silver scandium telluride AgScTe2 (space group P-3m1, #164) by r²SCAN+rVV10 → Δa/a (%) per 1% ΔV/V 0.33, relative change in cell parameter c (%) for a relative volume change of 1% 0.34
phi-Mn3Al10 by r2SCAN → Δa/a (%) per 1% ΔV/V 0.29, relative change in cell parameter c (%) for a relative volume change of 1% 0.43